DFT results

Q: What does r²SCAN+rVV10 give for a full inhibitor layer of (dimethylamino)trimethylsilane (bound by SiMe3(NMe2) → SiC5H14N* + ½ H2) on bare W(110) (1.48 nm² cell, 2.0 molecules per nm²)?
A: The mean silicon-tungsten bond length to the surface is 3.18 angstrom, the mean carbon-tungsten bond length to the surface is 2.36 angstrom, the mean nitrogen-tungsten bond length to the surface is 2.40 angstrom, the mean Bader charge of the largest adsorbed fragment of a molecule is -0.68 e and the change in surface dipole moment per simulation cell from the uninhibited surface (positive when its positive end faces outward) is 1.73 e Å.